revPBE+D3(BJ) predicts that a P substitutional on Se in Al$_2$SeS (No. 187) (12.5% P) (remark: doubtful) has a total spin magnetic moment of the cell of 0.923 μ_B.
DFT-PBEsol gives the neutral Ti vacancy (site 1 of 2) in Ti$_2$SiGe (No. 47) (32-atom cell) an average DOS within approximately ±0.4 eV of the Fermi level of 0.694 states/eV per atom.